Al-doped m-HfO2 (P21/c, 12.5% cation substitution, charge-compensating vacancies at 3.12% of O sites, dopants sequentially filling neighboring cation planes normal to the polar-phase b axis), stress-free, Hf28Al4O62 cell | r2SCAN+rVV10 | mass density ρ: 9.354 g/cm³ | effective frequency of the polar phonons: 346 cm-1
polar orthorhombic (Pca2_1) ZrO2, Y on 6.25% of cation sites, Ce on 3.12% of cation sites, compensating O vacancies on 1.56% of O sites, stress-free, one quasi-random Zr29Y2CeO63 cell | HSE06 hybrid DFT (remark: not checked against measurements) | ε∞ (mean): 4.63
amorphous 1:3:6 indium-gallium-zinc oxide, Zn atom (neighbours O at 1.93, 2.04 and 2.08 Å; H at 1.82 Å; nearest metal Zn at 2.84 Å; 1.69 Å from the defect) at an O vacancy holding one H (charge 0; as H on metal; the missing O was bonded to 1 In, 1 Ga and 2 Zn; nearest metals Zn at 1.7 Å, Zn at 1.9 Å, Ga at 2.2 Å, In at 2.3 Å and Zn at 2.8 Å) | r2SCAN meta-GGA (remark: a learned potential made the glass; it may ionize in a larger cell; this form is never the stable one in HSE06) | local s spin magnetization inside the PAW sphere: 0.031 electrons | p contribution to the atom's net spin in its projector augmented-wave (PAW) sphere: 0.027 electrons | d component of the site-projected spin magnetisation (PAW sphere): 0.015 electrons
CsCl-type RuAl(110) / MnP-type NiSi(010) junction, listed from the bottom up, matched at 9:4 surface cells, strained by up to 2%, each crystal's close-packed rows turned from the last one's by 9° | PBEsol + Landauer transport (remark: the same calculation in r2SCAN missed its lab check on sharp joins of pure metals; an idealized interface; a lower structure may exist) | Sharvin-corrected specific resistance: 2.14 fΩ m² | avg. electron reflectance as seen from the bottom RuAl side: 78.2 % | mean reflection probability, electrons incident from upper NiSi: 47.8 % | area-normalized Landauer conductance: 0.2941 ×10¹⁵ S/m²
gallium- and yttrium-codoped wurtzite AlN, with 4.17% and 4.17% of cation sites occupied, respectively, stress-free, one quasi-random Al44Ga2Y2N48 cell | r2SCAN+rVV10 | mass density ρ: 3.527 g/cm³ | effective IR-active phonon frequency for E ⊥ c: 652 cm-1 | effective polar-mode frequency along the c-axis: 594 cm-1
NH2/NH-terminated amorphous Si3N4 (4.3 NH2/nm², 4.3 NH/nm²), reaction Mo(CO)6 → MoC6O6(NH2)* (in which the surface's Si-N bond parts, with what it took from the surface in brackets) at a full inhibitor layer of 2,2,6,6-tetramethyl-3,5-heptanedione (enol) (bound by Hthd + NH2* → C11H19O2* + NH3; 1.7 per nm²), 1.16 nm² cell | HSE06-D3(BJ)//r2SCAN+rVV10 (remark: not checked against measurements; from a constrained structure, not a true saddle; its edge-sharing tetrahedra may be unusually reactive; one patch of a glass that a learned potential made; the slab has a lower form) | energy of the transition state with respect to the separated reactants: 4.22 eV | activation energy Ea referenced to the adsorbed state: 4.67 eV | shift of the transition-state energy by the inhibitor, inhibited less uninhibited surface, each at its best site: 3.34 eV
CoSi (P213), Al on Co's site | r2SCAN + defect scattering theory (remark: not checked against measurements; only the initial slope, as a whole at.% may add far less; may not be converged with the cell's size) | dρ_0/dc (c → 0): 1660 μΩ cm per at.%
homogeneous gas reaction AlF3 + SiH2 → Al(SiH2F)F2 (bond insertion) | transition-state theory with Eckart tunneling on ωB97M-V//ωB97X-D3(BJ) (remark: this method missed its lab check on rates; in ωB97M-V at 300 °C it's limited by collisions, so only an upper bound; overstated, as the saddle lies below the reactants; may be far slower at low pressure) | log10 of the bimolecular rate constant in cm³/(molecule·s) at 100 °C (high-pressure limit): -9.3 | log10 of the bimolecular rate constant in cm³/(molecule·s) at 200 °C (high-pressure limit): -9.3 | log10 of the bimolecular rate constant in cm³/(molecule·s) at 300 °C (high-pressure limit): -9.2 | log10 of the bimolecular rate constant in cm³/(molecule·s) at 400 °C (high-pressure limit): -9.2